Calculated properties

Task: estimate the DD-PBE0 on HSE06 geometries result for Be on Ga's site next to Li on Ga's site in β-Ga2O3 in C2/m (charge -2, spin 1/2, on the Ga site with 4 O at a mean 1.84 Å and the Ga site with 6 O at a mean 2.00 Å, about C1 symmetry, nucleus: Ga with 4 O at 1.82 to 1.88 Å, 1.88 Å from the atom with the most spin) (remark: the isotropic part lacks core polarization).
Answer: isotropic hyperfine parameter a(⁶⁹Ga) -96.3 MHz and axial hyperfine coupling constant b of ⁶⁹Ga (with A∥ = a + 2b) 1.70 MHz

Task: estimate the PBEsol on HSE06 geometries result for the Fe_Ga–Ge_Ga center in wurtzite gallium nitride (charge +1, spin 5/2, about Cs symmetry, nucleus: Ga with 4 N at 1.95 Å, 3.19 Å from the atom with the most spin) (remark: the isotropic part lacks core polarization).
Answer: isotropic hyperfine parameter a(⁶⁹Ga) 8.58 MHz and axial hyperfine coupling constant b of ⁶⁹Ga (with A∥ = a + 2b) 1.49 MHz